r²SCAN run on AgCuSb2 (Pm, monoclinic) (remark: doubtful: it includes the strain energy of another functional's geometry) finished: E_mix (ref. AgSb and CuSb, both Cmcm) = 34.00 meV/atom
r²SCAN-L run on AgCu3Sb4 (Cm, monoclinic) (remark: doubtful: it includes the strain energy of another functional's geometry) finished: E_mix (ref. AgSb and CuSb, both Cmcm) = 22.95 meV/atom